Simulation summary

[r2SCAN] B-Si-Al-O glass (cation ratio B:Si:Al = 40:40:20) (remark: a learned potential made the glass): static dielectric constant = 3.92
[r2SCAN] Si-K-Na-O glass (cation ratio Si:K:Na = 52:30:18) (remark: a learned potential made the glass): static dielectric constant = 5.96
[r2SCAN] amorphous La57Nb43 oxide (remark: a learned potential made the glass): static dielectric constant = 22.5
[r2SCAN] Hf/La-doped Al2O3 glass (19 cation % Hf and 5 cation % La) (remark: a learned potential made the glass): static dielectric constant = 11.4
[r2SCAN] Si-K-B-O glass (cation ratio Si:K:B = 50:30:20) (remark: a learned potential made the glass): static dielectric constant = 5.26
[r2SCAN] Si-B-P-O glass (cation ratio Si:B:P = 62:33:5) (remark: a learned potential made the glass): static dielectric constant = 3.64
[r2SCAN] amorphous Si oxynitride with 71% N (remark: a learned potential made the glass): static dielectric constant = 7.38
[r2SCAN] Zn-Ge-In-O glass (cation ratio Zn:Ge:In = 74:20:6) (remark: a learned potential made the glass): static dielectric constant = 11.7
[r2SCAN] germanium-antimony-selenium-sulfur glass (12 at.% Ge, 19 at.% Sb, 64 at.% Se and 5 at.% S) (remark: a learned potential made the glass): static dielectric constant = 15.7
[r2SCAN] germanium-antimony-tellurium-sulfur glass (23 at.% Ge, 29 at.% Sb, 9 at.% Te and 39 at.% S) (remark: a learned potential made the glass): static dielectric constant = 20.9
[r2SCAN] arsenic-antimony-tellurium-selenium glass (5 at.% As, 35 at.% Sb, 12 at.% Te and 48 at.% Se) (remark: a learned potential made the glass): static dielectric constant = 36.8
[r2SCAN] amorphous B50Si50 oxynitride with 28% N (remark: a learned potential made the glass): static dielectric constant = 4.22
[r2SCAN] amorphous Si10Se90 (remark: a learned potential made the glass): static dielectric constant = 7.20
[r2SCAN] B0.5C0.056N0.444:H glass (10 at.% H, ρ = 2.497 g/cm³) (remark: a learned potential made the glass): static dielectric constant = 7.51
[r2SCAN] amorphous Si75Li25 oxide (remark: a learned potential made the glass): static dielectric constant = 5.02
[r2SCAN] B25.6Al15.2Y2.6O39.6N17 glass (remark: a learned potential made the glass): static dielectric constant = 6.92
[r2SCAN] Al20.1Si11.2Y8.8O47.9N12 glass (remark: a learned potential made the glass): static dielectric constant = 9.99
[r2SCAN] germanium-antimony-tellurium glass (26 at.% Ge, 29 at.% Sb and 45 at.% Te) (remark: a learned potential made the glass): static dielectric constant = 39.0
[r2SCAN] Si-B-Al-O glass (cation ratio Si:B:Al = 61:28:11) (remark: a learned potential made the glass): static dielectric constant = 4.32
[r2SCAN] Al29.9Y13.5O39.6N17 glass (remark: a learned potential made the glass): static dielectric constant = 12.2
[r2SCAN] Zn-W-Ge-O glass (cation ratio Zn:W:Ge = 69:20:11) (remark: a learned potential made the glass): static dielectric constant = 11.8
[r2SCAN] Y-Si-Al-O glass (cation ratio Y:Si:Al = 38:32:30) (remark: a learned potential made the glass): static dielectric constant = 10.7
[r2SCAN] La-Si-Pb-O glass (cation ratio La:Si:Pb = 44:36:20) (remark: a learned potential made the glass): static dielectric constant = 16.9
[r2SCAN] Ta-Zr-Ti-O glass (cation ratio Ta:Zr:Ti = 40:40:20) (remark: a learned potential made the glass): static dielectric constant = 22.6
[r2SCAN] B0.538N0.462:H glass (35 at.% H, ρ = 1.638 g/cm³) (remark: a learned potential made the glass): static dielectric constant = 4.97
[r2SCAN] B17.7Si12.1Al10.5O45.9N13.7 glass (remark: a learned potential made the glass): static dielectric constant = 5.68
[r2SCAN] amorphous Hf70Sc30 oxynitride with 50% N (remark: a learned potential made the glass): static dielectric constant = 23.7
[r2SCAN] Al18.8B11Mg5.7Si5.3O55.7N3.6 glass (remark: a learned potential made the glass): static dielectric constant = 6.98
[r2SCAN] La-Ti-Ge-O glass (cation ratio La:Ti:Ge = 52:40:8) (remark: a learned potential made the glass): static dielectric constant = 22.3
[r2SCAN] germanium-antimony-selenium glass (15 at.% Ge, 25 at.% Sb and 60 at.% Se) (remark: a learned potential made the glass): static dielectric constant = 18.6
[r2SCAN] La-Hf-Bi-O glass (cation ratio La:Hf:Bi = 50:40:10) (remark: a learned potential made the glass): static dielectric constant = 22.6
[r2SCAN] amorphous Pb50Bi28Te22 oxide (remark: a learned potential made the glass): static dielectric constant = 17.6